1. FeTi$_{2}$(PO$_{4}$)$_{3}$ (No. 167): r2SCAN+U electron band mass 24.00 m0
2. CrBr$_{2}$Cl (No. 12): r2SCAN+U+rVV10 electron band mass 4.10 m0
3. Cu2MgSnTe4 (Pmn21): r2SCAN+rVV10 electron band mass 0.43 m0
4. RbBiGeO$_{4}$ (No. 11): r²SCAN electron band mass 1.30 m0
5. PbGa2S4 (Fddd): r²SCAN electron band mass 0.76 m0
6. GdScH2Br4 (P-6m2): r2SCAN+rVV10 electron band mass 9.20 m0
7. CsAtCl$_{2}$ (No. 166): r2SCAN+rVV10 electron band mass 1.10 m0
8. Ac$_{2}$H$_{2}$TeSe (No. 164): r²SCAN electron band mass 0.34 m0
9. Al$_{2}$Te$_{2}$Se (No. 44): r2SCAN+rVV10 electron band mass 0.43 m0
10. Mg$_{3}$NpO$_{6}$ (No. 148): r²SCAN electron band mass 25.00 m0
11. BaSr$_{3}$Np$_{2}$N$_{6}$ (No. 12): r²SCAN electron band mass 0.72 m0
12. KHoW$_{2}$O$_{8}$ (potassium holmium double tungstate) (No. 15): r²SCAN electron band mass 4.00 m0
13. Cm(CO$_{3}$)F (No. 189): r²SCAN electron band mass 33.00 m0
14. wurtz-kesterite Ag$_{2}$FeSiS$_{4}$: r²SCAN electron band mass 5.90 m0
15. SiPI (No. 29): r2SCAN+rVV10 electron band mass 0.75 m0
16. TlGdW2O8 (C2/c): r²SCAN electron band mass 2.20 m0
17. C$_{4}$H$_{8}$Cl$_{3}$NO (No. 9): r2SCAN+rVV10 electron band mass 6.20 m0
18. LiCaTa2O6F (Imma): r²SCAN electron band mass 0.88 m0
19. Rb$_{2}$PbF$_{6}$ (rubidium hexafluoroplumbate) (No. 164): r²SCAN electron band mass 1.00 m0
20. Rb$_{3}$PmEr$_{2}$S$_{6}$ (No. 12): r2SCAN+rVV10 electron band mass 0.54 m0
21. C$_{15}$H$_{11}$NO$_{2}$ (No. 4): r2SCAN+rVV10 electron band mass 4.70 m0
22. TlPb$_{4}$Sb$_{3}$O$_{13}$ (No. 160): r²SCAN electron band mass 0.33 m0
23. Cu$_{6}$TeSe$_{2}$ (No. 15): r²SCAN electron band mass 0.28 m0
24. Na$_{3}$Cr$_{2}$TiTe$_{6}$ (No. 12): r2SCAN+rVV10 electron band mass 1.40 m0